| crystal | space group | system | functional | substitutional energy [eV] |
|---|---|---|---|---|
| ScCu2GaO4 | P-3m1 | Cd substituting for Ga, 1 in 4 | DFT (r2SCAN) | 2.43 |
| In5GaS6 | - | Zn atom occupying an In lattice site (Zn_In) (site 2 of 3) in a sheet, on 1 of 15 sublattice sites | DFT (PBEsol) | 0.96 |